With PBE, we obtain for the (10-10) surface of GaF3 (space group R-3c) (5.7 Å film) a CBM depth below vacuum of 5.95 eV.
Calculations on a sheet of BiSbSe3 with PBE yield a CBM depth below vacuum of 4.87 eV.
Experiment gives AlN (P63mc) an electron affinity of 1.9 eV. Calculations on the (11-20) surface of wurtzite AlN (space group P63mc) (9.4 Å film) with vdW-DF-C09 yield a CBM depth below vacuum of 2.98 eV.
Calculations on a (100) slab of Al₂As₃In (space group I4̄m2, no. 119) (6.2 Å film) with SCAN yield a CBM depth below vacuum of 4.93 eV.
With PBE+D3, we obtain for a 2D slab of CaCdI₄ (space group P2/m, no. 10) (4 layers) a CBM depth below vacuum of 3.89 eV.
With PBE, we obtain for a (001) slab of orthorhombic InS (7.9 Å film) a CBM depth below vacuum of 4.22 eV.
Calculations on the (100) surface of Cd3SSeTe (space group Imm2) (8.9 Å film) with HSE06@PBE yield a CBM depth below vacuum of 4.10 eV.
With RPBE, we obtain for a (112̄0) slab of ordered Sn₀.₅Ge₀.₂₅Si₀.₂₅ (space group R3m, no. 160) (4.3 Å film, hydrogen-capped) a CBM depth below vacuum of 3.24 eV.
As measured, AlAs (F-43m) has an electron affinity of 3.5 eV (approximate value). Calculations on a (112̄0) slab of WZ AlAs (4.0 Å film) with PBEsol yield a CBM depth below vacuum of 3.76 eV.
With PBEsol, we obtain for a (112̄0) slab of CIn₂S (space group R3m, no. 160) (3.8 Å film) a CBM depth below vacuum of 4.18 eV.
When BN (cubic, F-43m) is measured, the electron affinity is -0.3 eV. Calculations on a 2D slab of BN (space group Fmm2, no. 42) (1 layer) with LDA yield a CBM depth below vacuum of 1.57 eV.
In experiments on O2Zr (phase not stated), the electron affinity is 2.5 eV. Calculations on a (100) slab of t-O₂Zr (5.4 Å film) with PBE yield a CBM depth below vacuum of 2.13 eV.